DFT (PBEsol) gives a random distribution of Si on the W sublattice of tungsten silicide (#139) (3.2 per 100 lattice sites, or 10% of the W sites) a density of states at the Fermi level of 0.22 states/(eV atom).
LDA on PBEsol geometries predicts that amorphous solid Ir65P35 (melt-quenched) (remark: a learned potential made the glass) has a N(E_F) of 0.58 states/(eV atom).
LDA on PBEsol geometries predicts that amorphous Ta54C36N10 (melt-quenched) (remark: some light atoms bonded to each other; one sample is partly crystalline; a learned potential made the glass) has a N(E_F) of 0.36 states/(eV atom).
LDA on PBEsol geometries predicts that a random distribution of Al on the Pd sublattice of Pd-Al compound Pd2Al3 (#164) (6.0 per 100 lattice sites, or 15% of the Pd sites) has a density of states at the Fermi level of 0.22 states/(eV atom).
LDA on PBEsol geometries predicts that amorphous solid Rh80C20 (melt-quenched) (remark: some light atoms bonded to each other; not fully relaxed; a learned potential made the glass) has a N(E_F) of 1.2 states/(eV atom).
r2SCAN meta-GGA predicts that a self-supporting film (orientation (010), thickness 0.73 nm) of titanium monosilicide (#62) (4 atomic layers) has a density of states at the Fermi level of 0.445 states/(eV atom).
RPBE on rescaled r2SCAN geometries gives a free-standing 0.69 nm thick (110) film of PtAl (P213) (12 atomic layers, both faces Al-terminated and cut 0.65 Å above the next Al/Pt layer) a density of states at the Fermi level of 0.579 states/(eV atom).
PBEsol on rescaled r2SCAN geometries predicts that a self-supporting film (orientation (110), thickness 1.05 nm) of rhodium aluminide (#221) (5 atomic layers, with 8 O atoms/nm² adsorbed in an ordered layer on the top face) has an electronic density of states D(E_F) per atom of the conducting material of 0.363 states/(eV atom).
PBEsol on rescaled r2SCAN geometries predicts that a freestanding NW (wire axis ∥ [110], D = 1.65 nm) of moly disilicide (#139) (72 atoms per repeat, as Mo24Si48) has a density of states at the Fermi level of 0.429 states/(eV atom).
DFT (PBEsol) predicts that a random distribution of Al on the Zr sublattice of zirconium trialuminide (#139) (D023 structure, 5.8 per 100 lattice sites, or 23% of the Zr sites) has a density of states at the Fermi level of 0.36 states/(eV atom).
r2SCAN meta-GGA gives a self-supporting film (orientation (001), thickness 0.59 nm) of niobium monoarsenide (#109) (4 atomic layers, unlike faces with the top one Nb-terminated) (remark: magnetic here, unlike the bulk, perhaps spuriously) a density of states at the Fermi level of 0.422 states/(eV atom).
r2SCAN on PBEsol geometries predicts that a random distribution of interstitial hydrogen in nickel monosilicide (#62) (6.2 per 100 lattice sites) has a density of states at the Fermi level of 0.28 states/(eV atom).
DFT (PBEsol) predicts that randomly placed Ti atoms on Al sites in TiAl (P4/mmm) (5.9 per 100 lattice sites, or 12% of the Al sites) has a density of states at the Fermi level of 0.96 states/(eV atom).
DFT (PBEsol) gives a random distribution of Al on the Ni sublattice of nickel monoaluminide (#221) (11.8 per 100 lattice sites, or 24% of the Ni sites) (remark: a cell changed shape, which a film might not allow) a density of states at the Fermi level of 0.30 states/(eV atom).
PBEsol on rescaled r2SCAN geometries predicts that a freestanding NW (wire axis ∥ [110], D = 0.49 nm) of titanium(III) nitride (#225) (6 atoms per repeat, as Ti3N3) has a density of states at the Fermi level of 0.507 states/(eV atom).
LDA on PBEsol geometries gives randomly placed H atoms on N sites in W2N (I41/amd) (6.2 per 100 lattice sites, or 19% of the N sites) a density of states at the Fermi level of 0.44 states/(eV atom).